Calculated properties

- Si (space group Fd-3m, no. 227), Si-site B impurity at the 90-degree Shockley partial dislocation, Burgers vector 1/6⟨112⟩, line along ⟨110⟩, glide plane (111), core structure: glide set, with the double-period reconstruction, one defect per 15.4 Å of line: HSE06 on r²SCAN geometries (remark: the same calculation in r2SCAN missed its lab check) binding energy to the dislocation (positive if they attract, Fermi level 0.09 eV above the valence band) 0.40 eV, binding energy to the dislocation (positive if they attract, Fermi level 0.97 eV above the valence band) 0.40 eV
- GaAs (space group F-43m, no. 216), As-site O at the 90° Ga-core Shockley partial, Burgers vector 1/6⟨112⟩, line along ⟨110⟩, glide plane (111), core structure: glide set, with the double-period reconstruction, one defect per 16.0 Å of line: r2SCAN meta-GGA (remark: this method missed its lab check in Si; includes the potential of a charged line, which depends on the cell) binding energy to the dislocation (positive if they attract, charge +1) 1.19 eV, binding energy to the dislocation (positive if they attract, charge -1) 1.11 eV